DFT results

We ran r2SCAN meta-GGA on the (100) surface of Ac4CoCl5 [Immm] (4.0 Å film) and found that its electron affinity is 2.5 eV.